DFT results

- the aqueous cleavage of the Ge-Si bond of GeH2(SiH3)-SiH3 (a cluster model of SiGe) by F⁻, no further explicit waters, etchant at 1 mol/L, direct path with no adduct: ωB97M-V/SMD//B3LYP-D4 (remark: this method missed its lab check; with so few waters the separated reactants lie too high, so the etchant seems too reactive) ΔG of the reactant complex vs. separated reactants (25 °C) 16.7 kJ mol⁻¹, Gibbs free energy of the product complex relative to the separated reactants at 25 °C 85.6 kJ mol⁻¹
- wet-chemical oxidation of the Ge–Ge bond in the germanium model GeH2(GeH3)-GeH3 with aqueous H2O2 as the oxidant, etchant 1 mol/L, concerted oxidation, no added explicit water molecules: LC-ωPBE-D3(BJ)/SMD//B3LYP-D4 (remark: this method missed its lab check) ΔG of the reactant complex vs. separated reactants (25 °C) 23.1 kJ mol⁻¹, Gibbs free energy of the product complex relative to the separated reactants at 25 °C -331.0 kJ mol⁻¹
- B–O bond scission by HF(aq) in the B(OH)2-OSi(OH)3 cluster model of borosilicate glass, 1 M etchant, 6 more waters treated explicitly, associative channel: LC-ωPBE-D3(BJ)/SMD//B3LYP-D4 (remark: this method missed its lab check) ΔG of the reactant complex vs. separated reactants (25 °C) 12.3 kJ mol⁻¹, ΔG at 25 °C from the separated reactants to the first transition state (B–F bond formation with hydrogen transfer) 48.9 kJ mol⁻¹, G(first intermediate, adduct) − G(separated reactants) at 25 °C 16.0 kJ mol⁻¹, relative Gibbs energy of TS2 (hydrogen transfer, 25 °C, separated reactants as zero) 31.2 kJ mol⁻¹, Gibbs free energy of the second intermediate (adduct) relative to the separated reactants at 25 °C 31.1 kJ mol⁻¹, free energy at 25 °C of the third activated complex (cleavage of the B-O bond) with the separated reactants taken as zero 43.1 kJ mol⁻¹
- aqueous cleavage of the Si-O bond of Si(CH3)(OH)2-OSiH3 (a cluster model of a low-k organosilicate) by acetic acid, 1 M etchant, 3 more waters treated explicitly, associative channel: ωB97M-V/C-PCM//B3LYP-D4 (remark: this method missed its lab check) ΔG of the reactant complex vs. separated reactants (25 °C) 19.0 kJ mol⁻¹, ΔG at 25 °C from the separated reactants to the first transition state (Si–O bond formation with hydrogen transfer) 84.7 kJ mol⁻¹, ΔG(separated reactants → intermediate adduct) at 25 °C 79.7 kJ mol⁻¹, ΔG_TS2 relative to the free reactants (Si-O breaking, T = 25 °C) 81.2 kJ mol⁻¹, Gibbs free energy of the product complex relative to the separated reactants at 25 °C 53.6 kJ mol⁻¹